Crystal, Symmetry, Case, Functional, Remark, Result
HfTaTi2Se8 (hafnium tantalum titanium selenide), Cm, "freestanding sheet, 1 layer", rVV10, -, cleavage energy Ecl 0.4 J/m²
Cs3F2Cl(10-10), P-3m1, 7.6 Å film, HSE06 hybrid DFT, -, ⟨dNN⟩ 2.796 Å; film thickness (nucleus to nucleus) 6.015 Å; separation of the closest pair of atoms 2.686 Å
double perovskite Ba2CaTeO6(110), -, 11.8 Å film, DFT (PBEsol), -, computed smallest valence-to-conduction band gap at the same k-point 2.571 eV
SrTa4O11 (strontium tantalum oxide), P6322, "tantalum-site niobium (NbTa) (site 2 of 2), 1 in 8", HSE06 hybrid DFT, doubtful, substitutional energy 0.8 eV